r²SCAN gives the InAl8 (100) surface [I4/mmm] (17.6 Å slab) an electronic density of states near the Fermi level (within about 0.2 eV) of 0.400 states/eV per atom.

HSE06 predicts that a (110)-oriented film of HfPdCu (around 7 angstroms thick, outermost copper swapped out for manganese) has an electronic density of states near the Fermi level (within about 0.2 eV) of 0.493 states/eV per atom, a spin polarization near the Fermi level of -16.39 % and a maximum spin magnetic moment on a single atom of 4.239 Bohr magnetons.

MS-PBEl gives Er on the In site (site 2 of 2) in In2Al4N5As [P3m1] (1 of 8 replaced) (remark: doubtful: it includes the strain energy of another functional's geometry) a substitution energy E_sub of -3.2 eV.

HSE06 predicts that Cd on the Al site in Ga5AlP2Sb4 [P3m1] (1 of 4 replaced) has a calculated energy gap between occupied and unoccupied states of 0.000 eV.

HSE06 gives the Rh3Sn (10-10) surface [P63/mmc] (9.6 Å slab) an electronic density of states near the Fermi level (within about 0.2 eV) of 0.545 states/eV per atom.

LDA gives the (11-20) surface of B4PAsSb2 [R3m] (7.0 Å film) an ionisation energy of 5.3 eV.

r2SCAN+rVV10 gives a neutral Rh vacancy (14-fold site) in CrRh4Ga3 [R-3m] (supercell of 32 atoms) an electronic density of states near the Fermi level (within about 0.4 eV) of 0.463 states/eV per atom, a spin polarization near the Fermi level of 45.52 %, a net spin magnetic moment per cell of 14.29 Bohr magnetons and a maximum spin magnetic moment on a single atom of 3.402 Bohr magnetons.

BEEF-vdW gives a neutral In antisite on the Ga site in Sc5In4Ga [P4/mmm] (40-atom host supercell, chemical potentials taken from the elemental phases) (remark: doubtful: it includes the strain energy of another functional's geometry) a formation enthalpy of 0.6 eV.

PBEsol gives Pb on the In site (site 2 of 3) in In5GaSb6 [P1] (1 of 15 replaced) a lattice parameter a of 6.476 Å, a b of 7.909 Å, a c lattice constant of 9.175 Å, a mean dopant–neighbour distance over the 4 closest atoms of 2.940 Å and a relative change in volume per atom of 1.105 %.

r²SCAN predicts that the SnGe4S2Te3 (11-20) surface [R3m] (6.1 Å slab) has a mean nearest-neighbour (NN) spacing of 2.540 Å, a film thickness (nucleus to nucleus) of 4.215 Å and a minimum atomic pair distance r_min of 2.180 Å.

r²SCAN predicts that Bi substituting for In (site 3 of 3) in Pt3In2 [P63/mmc] (1 in 16) has an electronic density of states near the Fermi level (within about 0.4 eV) of 0.237 states/eV per atom.

PBEsol predicts that the (101) surface of PuIn [P4/mmm] (10.5 Å film) has a magnetization M of 2.9 μ_B/atom.

r²SCAN predicts that Cu substituting for Mg in MgAl2O4 spinel [Fd-3m] (1 in 8) has a net spin magnetic moment per cell of 1 Bohr magnetons.

PET-MAD-S 1.6 (machine-learned potential) gives a neutral Pt vacancy (next to 4 Ga and 8 Pt) in TiPt6Ga [P4/mmm] (32-atom host supercell, chemical potentials taken from the elemental phases) a formation enthalpy of 1.3 eV.

r2SCAN+rVV10+SOC gives Hf2Pd2Te7Cl [C2/m] (close pair) (remark: doubtful: it includes the strain energy of another functional's geometry) a pair interaction energy E_int (negative values indicate attraction) of -0.149 eV.

PBEsol predicts that FrAgS [Cmcm] has a cell volume per atom of 34 Å³ per atom.

PBEsol predicts that Bi on the Ti site (5-fold site) in HfTi2GeO8 [Cm] (1 of 6 replaced) has a substitution energy E_sub of 7.2 eV.

MS0 gives a neutral Si self-interstitial in Sr2MgPd4Si3 [P-4m2] (supercell of 40 atoms) an electronic density of states near the Fermi level (within about 0.4 eV) of 0.437 states/eV per atom.

N12 gives Ag on the Pd site (8-fold site) in Mg3Pd4Al2 [P-3m1] (1 of 16 replaced) (remark: doubtful: it includes the strain energy of another functional's geometry) a substitution energy E_sub of 1.3 eV.

HSE06+BSE predicts that CaF2 [Fm-3m] has a binding energy of the lowest zero-momentum exciton of 1.397 eV, an E_onset (α = 10 μm⁻¹) of 7.917 eV, a reflectance at 589 nm of 3.983 %, a n(589 nm) of 1.499, a n(193 nm) of 1.679 and an extinction coefficient at 193 nm of 0.000. In the lab, it shows an exciton binding energy of 1 eV (single crystal, from exciton peak to conduction band bottom, spectra accuracy about 0.6 eV, X-ray emission/quantum yield spectra) and a refractive index of 1.4 (average value).

HSE06 predicts that a neutral Zn self-interstitial in CdZn7S6Te2 [P3m1] (supercell of 48 atoms) has a largest host-atom relaxation distance of 0.273 Å.

r²SCAN gives IrCo4Ni2 [R3m] a calculated energy gap of 0.0 eV.

r²SCAN gives Bi2PbSnO6 [R3] (remark: doubtful) a CBM effective mass of 0.86 m0.

r²SCAN gives Zr on the Al site in Co2AlSi2 [P-3m1] (1 of 9 replaced) a lattice parameter a of 3.926 Å, a c lattice constant of 4.594 Å, a mean dopant–neighbour distance over the 6 closest atoms of 2.449 Å and a relative change in volume per atom of 1.899 %.